DFT results

crystal, symmetry, system, theory, remark, result
tetragonal Rh5Cd, #123, under uniaxial strain of -1.2% in the [110] direction, HSEsol, -, average volume per atom 14.0 Å^3/atom
α-tin monosulfide, -, "-2.25% (001) biaxial strain, out-of-plane dimension fixed", PET-OMat-S (machine-learned potential), -, energy difference ΔE with respect to the unstrained lattice 4.965 meV atom⁻¹; mean biaxial stress (tension positive) -1.496 GPa
monoclinic HfZrSnS6, #8, biaxially strained by -1% in the (001) plane, PET-MAD-S 1.6+D3(BJ) (machine-learned potential), -, frequency of the lowest Γ-point optical mode (negative values denote imaginary frequencies) 44.78 cm-1
trigonal ordered Mg0.5Cd0.25Zn0.25Te, #156, -, PET-OMat-S (machine-learned potential), -, G_VRH 13.90 GPa; VRH Young's modulus 36.92 GPa; elastic stiffness coefficient c11 55.32 GPa; elastic stiffness coefficient c12 29.17 GPa; elastic stiffness coefficient c13 21.66 GPa; elastic stiffness coefficient c33 66.61 GPa
tetragonal Hf2Ge, #140, -, r2SCAN, -, density of electronic states g(E) within roughly 0.2 eV on either side of the Fermi level 0.325 states/eV per atom; unscreened plasma energy averaged over polarisation directions 3.796 eV; Drude plasma frequency for light polarized in the basal plane 2.872 eV; c-axis unscreened plasma energy 5.169 eV; mean ρ0 × λ over crystal directions 18.95 10⁻¹⁶ Ω m²; resistivity–mean free path product in the basal plane 30.10 10⁻¹⁶ Ω m²
orthorhombic ordered Hg0.25Zn0.75Se0.25Te0.75, #38, -, MS0, -, formation enthalpy -0.40 eV per atom
cubic antiperovskite Ca3GeO, Pm-3m, -0.75% uniaxial strain along [001], PET-OMat-S (machine-learned potential), -, energy difference ΔE with respect to the unstrained lattice 0.452 meV atom⁻¹; axial stress under uniaxial loading (tensile positive) -0.888 GPa
rhombohedral PtNi, #166, -, PBEsol, without LO-TO splitting, highest-frequency Γ mode without LO–TO splitting 261 cm-1
tetragonal ordered MgS0.5Te0.5, #122, -, PBEsol, without LO-TO splitting, highest-frequency Γ mode without LO–TO splitting 332 cm-1
orthorhombic RaAlInTe4, #23, "[100] axis strained by +2.4%, remaining dimensions unchanged", HSE06, -, computed direct band gap 2.244 eV; energy difference ΔE with respect to the unstrained lattice 3.587 meV atom⁻¹; axial stress under uniaxial loading (tensile positive) 1.216 GPa
cubic TiRu3B, #221, -, SevenNet-0 (machine-learned potential), -, frequency of the lowest Γ-point optical mode (negative values denote imaginary frequencies) 56.25 cm-1
cubic MgZrRu4, #216, biaxially strained by +1% in the (001) plane, r2SCAN, -, average volume per atom 16.1 Å^3/atom
tetragonal TiSi4C5, #82, -, r2SCAN, without LO-TO splitting, highest-frequency Γ mode without LO–TO splitting 822 cm-1
rhombohedral Zr3ON, #155, -, PBEsol, -, K0 201 GPa
rhombohedral Pb4MgSe5, #166, -, PET-OMAD-S (machine-learned potential), -, K0 51 GPa
triclinic ZrSn3Te5Se3, #1, -, rVV10, -, mean bond length at the Te site for 3-fold coordination 3.048 angstrom
triclinic ordered GaTe0.5S2.5, #1, -, r2SCAN, -, formation enthalpy -0.47 eV per atom
orthorhombic Hf3NbCN3, #38, -, PBEsol+DMFT, -, max. long-lived d moment (PM state) 0.123 μB; highest instantaneous on-site magnetic moment of the d electrons 1.630 μB; quasiparticle mass renormalisation 1.070
trigonal ordered Ga0.75Al0.25As0.25Sb0.75, #156, under uniaxial strain of -3% in the [11-20] direction, PBEsol, without LO-TO splitting, highest-frequency Γ mode without LO–TO splitting 330 cm-1
tetragonal ScMn2Si2, #139, -, r2SCAN, doubtful; without LO-TO splitting, highest-frequency Γ mode without LO–TO splitting 432 cm-1
hexagonal SrCo3Ga2, #191, lattice parameters set to SrIr3Ga2 values, HSE06, -, density of electronic states g(E) within roughly 0.2 eV on either side of the Fermi level 0.233 states/eV per atom; DOS spin polarization near EF 79.14 %; highest spin moment of any atom 1.871 μB
Ta3Au2, I4/mmm, -, PBEsol, -, density of electronic states g(E) within roughly 0.2 eV on either side of the Fermi level 0.600 states/eV per atom; G_VRH 77.85 GPa; VRH Young's modulus 208.5 GPa; elastic stiffness coefficient c11 276.6 GPa; elastic stiffness coefficient c12 208.0 GPa; elastic stiffness coefficient c13 166.2 GPa
ZnGeN2, R-3m, +2% biaxial strain in the (10-10) plane, r2SCAN, -, length of lattice vector a 2.950 angstrom; unit-cell parameter c 15.37 angstrom; mass density 7.037 g/cm^3; average distance from each atom to its closest neighbor 2.060 angstrom; minimum first-shell distance around Ge 2.018 angstrom; maximum first-shell bond length around germanium 2.056 angstrom
monoclinic LiO8, #8, external pressure of 6 GPa, PET-OMAD-S (machine-learned potential), -, frequency of the lowest Γ-point optical mode (negative values denote imaginary frequencies) -84.07 cm-1